Computed values

1. C_Si defect near the polar-face SiO2/4H-SiC interface, 0.8 Å into the 4H-SiC from interface 1, the Si face, (0001), of 4H-SiC against SiO2, at a site bonded to 3 C + 1 O: TASK (remark: one site in one model; a metastable level in HSE06; the same calculation in HSE06 missed its lab check) transition level above valence band of 4H-SiC (0/-1) 2.41 eV
2. an O vacancy near the interface of Al2O3 on 4H-SiC(0001), 4.8 Å into the amorphous Al2O3 from interface 1, the Si face, (0001), of 4H-SiC against Al2O3, at a site bonded to 4 Al: HISS (remark: one site in one model; a metastable level in HSE06; a lower structure may be missing; the same calculation in HSE06 missed its lab check) transition level above valence band of 4H-SiC (+2/+1) 2.23 eV